Simulation summary

compound	space group	case	functional	result
Al4P2AsSb	Amm2	-0.75% biaxial strain in the (001) plane	hybrid DFT (HSE06)	calculated smallest direct gap 1.244 eV
Ba2AlTaO6	Fm-3m	-	DFT (r2SCAN)	mean electron effective mass 0.93 m_e